First-principles data

r2SCAN meta-GGA run on MnFe₄Co₂Pd (I4/mmm, no. 139) finished: bulk modulus B = 163 GPa